Computed values

We ran PBEsol on the neutral point defect Va_Ti (site 2 of 2) in Ti3VO8 [Immm, #71] (36-atom simulation cell) and found that its density of states within about 0.4 eV of the Fermi level is 0.270 states/eV per atom, its net spin moment of the cell is 0.000 μB and its largest spin moment on one atom is 0.000 μB.
When the (110) surface of Cs5AgBr4 [I4/mmm] (10.8 Å film) is calculated with PET-OMat-S (machine-learned potential), the surface energy is 0.07 J/m².
We ran r²SCAN+SOC on a (11-20)-oriented surface of PdSn [P63/mmc, #194] (6.1-Å-thick slab) and found that its work function is 4.52 eV.
We ran r2SCAN on the point defect Ir_Zn in stannite Cu2ZnGeTe4 (1 out of 5) and found that its lattice constant a is 6.022 Å, its lattice constant c is 11.96 Å, its mean distance from the doped site to its 4 nearest neighbours is 2.542 Å and its change in volume per atom is -0.469 %.
When a neutral Se vacancy (next to 2 As) in AlAsSe3 [C2/m] (30-atom cell, from the pure elements) is calculated with r²SCAN+D3(BJ), the formation energy is 1.62 eV.
When a (001)-oriented surface of Gd2CoAl4Ge2 [I4/mmm, #139] (9.7-Å-thick slab) is calculated with PBEsol, the surface energy is 0.96 J/m².
When a (100)-oriented surface of In2AlPAs2 [I-4m2, #119] (4.2-Å-thick slab) is calculated with PBEsol, the surface energy is 0.56 J/m².
When CuCoCl3I [P1, #1] is calculated with PBEsol (remark: doubtful), the volume is 27.0 Å³ per atom.